- intermediate of the gas-phase protolysis Pt(CH3)3Cp + HCl → Pt(CH3)2CpCl + CH4, singlet, whose only reacting bonds are the old Pt-C and the new H-C: ωB97M-V//ωB97X-D3(BJ) (remark: not checked against measurements) relative enthalpy at 298 K (vs. separated reactants) 120.2 kJ/mol
- amorphous In-Ga-Zn oxide (In:Ga:Zn = 4:2:3), Zn atom (bonded to 4 O; 2.10 Å from the defect) at an O vacancy (charge +2; the missing O was bonded to 1 In, 1 Ga and 1 Zn; nearest metals Zn at 2.1 Å, Ga at 2.4 Å, In at 2.5 Å, In at 3.0 Å and Zn at 3.0 Å): r2SCAN (remark: not checked against measurements; a learned potential made the glass; without the cell's charged background, about 0.2 eV higher per unit of positive charge; with the core hole its sign may differ) initial-state chemical shift of the Zn 1s binding energy from its mean in the defect-free film -0.18 eV, Zn 1s BE shift (initial state only, same atom, defective minus pristine) 0.07 eV
- gas-phase reaction Ru(hfac)2 + H2O → Ru(OH)(hfac) + Hhfac, hfac: hexafluoroacetylacetonato: r2SCAN-D4//PBE0-D3(BJ) (remark: not checked against measurements; a ground state's spin is unsure) ΔH(298 K) of reaction 175.1 kJ/mol
- the reaction cyclo[C(CH3)(NCH3)N(CH3)SiH]* → cyclo[C(CH3)(NCH3)N(CH3)Si]* + H* on Ir(111): harmonic transition-state theory on rev-vdW-DF2 (remark: this method missed its lab check on barriers; a bond is so stretched that an adsorbate may be little more than its pieces) log10(k_1/s⁻¹), forward step, T = 200 °C 9.0, log10(k_1/s⁻¹), forward step, T = 300 °C 9.7, log10(k_1/s⁻¹), forward step, T = 400 °C 10.3